First-principles data

Within LDA, the (100) surface plane of TiRh2Al [I4/mmm] (thickness t = 6.2 Å) (remark: doubtful: it includes the strain energy of another functional's geometry) is found to have a γ_surf of 2.7 J/m².
Within HSE06, the (11-20) surface plane of RbMgRhCl6 [P312] (thickness t = 6.2 Å) is found to have a γ_surf of 0.3 J/m².
Within optPBE-vdW, the (110) surface plane of LaYInGa [P4mm] (thickness t = 5.2 Å) (remark: doubtful: it includes the strain energy of another functional's geometry) is found to have a γ_surf of 1.0 J/m².
Within HSE06, the (001) surface plane of Y5AuTe4 [I4/m] (thickness t = 9.1 Å) (remark: doubtful: it includes the strain energy of another functional's geometry) is found to have a γ_surf of 0.6 J/m².
Within HSE06, the (100) surface plane of Cs2SbOF5 [I4mm] (thickness t = 9.5 Å) is found to have a γ_surf of 0.1 J/m².
Within MACE-MPA-0 (machine-learned potential), the (110) surface plane of Ti2TaZn [P4/mmm] (thickness t = 9.1 Å) (remark: doubtful: the cells may differ in a second way, such as a distortion that only some of them made, so their differences needn't come from the stated change) is found to have a γ_surf of 1.7 J/m².
Within HISS, the (11-20) surface plane of Li4SrAs2 [R-3m] (thickness t = 4.4 Å) (remark: doubtful: it includes the strain energy of another functional's geometry) is found to have a γ_surf of 0.7 J/m².
Within EAM (force field), the (10-11) surface plane of Fe4Ni [R-3m] (thickness t = 4.2 Å) is found to have a γ_surf of 1.6 J/m².
The (001) surface of LaIrO4 [P21/c] (11.1 Å film) was studied in BLYP (remark: doubtful: it includes the strain energy of another functional's geometry), where its γ_surf equals 0.8 J/m².
Within vdW-DF2, the (100) surface of ScAgGa [Immm] (6.7 Å film) (remark: doubtful: it includes the strain energy of another functional's geometry) is found to have a γ_surf of 0.9 J/m².
The (101) surface of Ni4Au3 [I4/mmm] (8.2 Å film) was studied in r2SCAN+rVV10 (remark: doubtful: it includes the strain energy of another functional's geometry), where its γ_surf equals 1.8 J/m².
The (110) surface plane of ruthenia (RuO2) [P42/mnm] (thickness t = 15.8 Å) was studied in HSE06 (remark: doubtful: it includes the strain energy of another functional's geometry), where its γ_surf equals 1.6 J/m².
Within HSE06, the (001) surface plane of barium metatitanate (BaTiO3) [P21/m] (thickness t = 6.3 Å) is found to have a γ_surf of 0.4 J/m².
Within r2SCAN, the (100) surface plane of distrontium cerium oxide (Sr2CeO4) [Pbam] (thickness t = 6.1 Å) is found to have a γ_surf of 1.2 J/m².
The (100) surface plane of FePd3Cu [Cmcm] (thickness t = 7.8 Å) was studied in HSE06 (remark: doubtful: it includes the strain energy of another functional's geometry), where its γ_surf equals 1.5 J/m².
The (100) surface plane of LaIr2Ga2 [P4/nmm] (thickness t = 8.5 Å) was studied in MS-PBEl (remark: doubtful: it includes the strain energy of another functional's geometry), where its γ_surf equals 1.4 J/m².
Within HSE06, the (110) surface plane of Ti2Mo2Ru [I4/mmm] (thickness t = 8.7 Å) (remark: doubtful: it includes the strain energy of another functional's geometry) is found to have a γ_surf of 2.8 J/m².
Within HSE06, the (001) surface of La2GaN3 [C2/c] (17.8 Å film) is found to have a γ_surf of 1.3 J/m².
The (100) surface plane of NdZnAsO [P4/nmm] (thickness t = 4.0 Å) was studied in PBEsol+SOC, where its γ_surf equals 0.8 J/m².
The (100) surface plane of Sc2MnGe2 [P4/mbm] (thickness t = 13.0 Å) was studied in PET-OMat-S (machine-learned potential) (remark: not the ground state), where its γ_surf equals 1.6 J/m².
Within PET-OMat-S (machine-learned potential), the (10-10) surface plane of BaTlSb [P63mc] (thickness t = 4.2 Å) is found to have a γ_surf of 0.5 J/m².
The (100) surface plane of Zn4Ga5Al2 [C2/m] (thickness t = 10.4 Å) was studied in LDA (remark: doubtful: it includes the strain energy of another functional's geometry), where its γ_surf equals 0.8 J/m².
Within r2SCAN+SOC, the (010) surface of Sr2PdGe2 [C2/m] (8.8 Å film) (remark: doubtful: it includes the strain energy of another functional's geometry) is found to have a γ_surf of 0.9 J/m².
The (101) surface plane of Ta4RhCo [P4/mcc] (thickness t = 7.8 Å) was studied in r2SCAN, where its γ_surf equals 2.8 J/m².
The (100) surface of FrK2CrO4 [I-42m] (6.4 Å film) was studied in r2SCAN, where its γ_surf equals 0.3 J/m².
The (010) surface plane of TiCoAs [Pnma] (thickness t = 5.5 Å) was studied in r2SCAN, where its γ_surf equals 2.3 J/m².
Within r2SCAN+SOC, the (010) surface plane of PdIn2 [Fddd] (thickness t = 7.4 Å) (remark: doubtful: it includes the strain energy of another functional's geometry) is found to have a γ_surf of 0.8 J/m².
Within PBEsol, the (110) surface plane of HfTiTe4 [Imma] (thickness t = 8.3 Å) is found to have a γ_surf of 0.4 J/m².
The (110) surface plane of rocksalt cerium(III) nitride (thickness t = 7.1 Å) was studied in optPBE-vdW, where its γ_surf equals 1.7 J/m².
Within PET-OMAD-S (machine-learned potential), the (110) surface plane of Sr3Rh4Zn2 [C2/m] (thickness t = 8.0 Å) is found to have a γ_surf of 1.1 J/m².
The (101) surface plane of NbAu4 [I4/m] (thickness t = 10.5 Å) was studied in PET-OMat-S (machine-learned potential), where its γ_surf equals 1.3 J/m².
The (010) surface plane of KAlTi2O6 [C2/c] (thickness t = 11.4 Å) was studied in r2SCAN, where its γ_surf equals 1.3 J/m².